First-principles data

With r2SCAN on HSE06 geometries, we obtain for Sr on Hf's site next to Ti on Hf's site in monoclinic HfO2 in P21/c (charge -1, spin 1/2, about C1 symmetry, nucleus: Hf with 7 O at 2.04 to 2.21 Å, 2.16 Å from the atom with the most spin) (remark: this charge is never the stable one) a N↑ − N↓ in the atom's Voronoi cell of -0.006 electrons. Calculations on Al on Si's site next to Al on Si's site in 4H-SiC in P63mc (4H polytype, charge -1, spin 1/2, on the hexagonal site of Si and the hexagonal site of Si, about Cs symmetry, nucleus: C with 2 Si at 1.83 to 1.84 Å and 2 Al at 2.00 Å, with the most spin) with r2SCAN on HSE06 geometries yield a N↑ − N↓ in the atom's Voronoi cell of 0.297 electrons.